Simulation summary

## monoclinic La2C2Te [C2/c]
HSE results
net magnetic moment: 0.00 μB/atom